With r2SCAN+rVV10, we obtain for HgBe3O4 (Pmn21) a volume of 9.6 Å3/atom.
Calculations on AgGeF3 (Pnma) with r2SCAN yield a ΔE_f of -1.92 eV/atom.